Computed values

TaMnSe2Te2 (P-6m2, no. 187), lead atom occupying a manganese lattice site, substitution level 1/4
functional: MACE-MPA-0 (machine-learned potential)
remark: not the ground state; doubtful: it includes the strain energy of another functional's geometry
energy of substitution: 1.70 eV

Ti8C5 (R-3m, no. 166), selenium atom occupying a carbon lattice site (site 3 of 3), substitution level 1/10
functional: DFT (PBEsol)
energy of substitution: 0.24 eV

AlAg (Pm, no. 6), gallium atom occupying an aluminum lattice site (site 2 of 4), substitution level 1/16
functional: r2SCAN meta-GGA
energy of substitution: 0.18 eV

Zn3InGaO6 (R3m), Cd substituting for In, 1 in 4
functional: MACE-MPA-0 (machine-learned potential)
energy of substitution: 2.09 eV

MoWSe4 (P-3m1, no. 164), niobium atom occupying a tungsten lattice site, substitution level 1/6
functional: rev-vdW-DF2
energy of substitution: -0.89 eV

Si3CGe2 (P3m1, no. 156), antimony atom occupying a silicon lattice site (next to 1 C), substitution level 1/12
functional: PET-OMAD-S (machine-learned potential)
energy of substitution: 1.72 eV

InGaAs2 (P3m1), Ge substituting for As (next to 1 Ga and 3 In), 1 in 18
functional: DFT (PBEsol)
energy of substitution: 1.11 eV

Zn3Hg2MgS6 (Cm, no. 8), gallium atom occupying a zinc lattice site (site 3 of 3), substitution level 1/6
functional: DFT (PBEsol)
remark: doubtful: it includes the strain energy of another functional's geometry
energy of substitution: 1.13 eV